CHCO adsorbed on Mo(321) by rev-vdW-DF2 → shortest bond from adsorbate C to surface Mo 2.16 Å, shortest bond from adsorbate O to surface Mo 2.02 Å, C-H bond length within the adsorbate 1.10 Å, C-C bond length within the adsorbate 1.44 Å, C-O bond length within the adsorbate 1.36 Å
diamond cubic Si (Fd-3m), Au on Si's site next to interstitial F, charge -1, spin 1/2, about Cs symmetry, nucleus: F with 1 Si at 1.63 Å, part of the defect, 2.67 Å from the atom with the most spin by PBEsol on HSE06 geometries (remark: a mean over unlike nuclei or directions; sensitive to the k-mesh) → net spin on the atom (in its Voronoi cell) 0.009 electrons
Sn_S in free-standing monolayer 2H-MoS2 by rev-vdW-DF2 (remark: such values missed their lab check) → transition level above valence band (0/-1) 1.26 eV, transition level below conduction band (0/-1) 0.46 eV, transition level relative to the vacuum level (0/-1) -4.90 eV, transition level above valence band (-1/-2) 2.22 eV, transition level below conduction band (-1/-2) -0.49 eV, transition level relative to the vacuum level (-1/-2) -3.94 eV
dissociation of cyclo[CH(SiI)CHCHCHCH]* into cyclo[CH(Si)CHCHCHCH]* and I* on the Si-terminated (011) surface of MnP-type RhSi (axes b < a < c) by harmonic transition-state theory on RPBE//rev-vdW-DF2 (remark: the saddle has no imaginary mode on a rigid slab) → log10 of the forward rate constant in s⁻¹ (200 °C) 7.9, log10 of the forward rate constant in s⁻¹ (300 °C) 8.7, log10 of the forward rate constant in s⁻¹ (400 °C) 9.2, log10 of the backward rate constant in s⁻¹ (300 °C, per site at unit coverages) 9.9
the gas-phase ion-pair formation e⁻ + Rh(MeCp)(C2H4) → Rh(C2H4)⁺ + MeCp⁻ + e⁻ by PBE0-D3(BJ)//ωB97X-D3(BJ) (remark: not checked against measurements) → thermochemical threshold energy at 0 K 8.69 eV
polar orthorhombic (Pca21) Hf0.5Zr0.5O2 with C on 12.5% of the cation sites, stress-free, one quasi-random Hf14Zr14C4O64 cell by PBEsol (remark: not checked against measurements; uncertain, as one strain is very soft) → Hill bulk modulus 160 GPa, Hill shear modulus 62 GPa
gas-phase reaction Si(CH3)3(N(CH3)2) + cyclo[OSiH2OSiH2OSiH2] → Si(CH3)3(OSiH2OSiH2OSiH2N(CH3)2), second reactant: a molecular model of a siloxane ring of three Si; surface modeled: silica by PW6B95-D3(BJ)//ωB97X-D3(BJ) (remark: not checked against measurements) → activation enthalpy at 298 K (from separated reactants, singlet path) 87.4 kJ/mol
C adatom overlayer on Ni(111), 0.85 nm² cell by rev-vdW-DF2 (remark: not checked against measurements; the surface itself rearranges) → mean formation energy per adsorbate (9.4 per nm², against CH4(g) and H2(g)) 1.58 eV